Computed values

Task: estimate the DFT (r2SCAN) result for monoclinic Ti7BiGa4N4 in Cm (close pair).
Answer: shortest distance between the two Bi atoms 3.408 Å

Task: estimate the DFT (r2SCAN) result for Hg13Bi2Se9Te6 in P1 (close pair).
Answer: shortest distance between the two Bi atoms 3.105 Å

Q: What does DFT (r2SCAN) give for monoclinic In6Ga12As3Bi2Sb13 in Cm (close pair)?
A: The shortest distance between the two Bi atoms is 4.396 Å.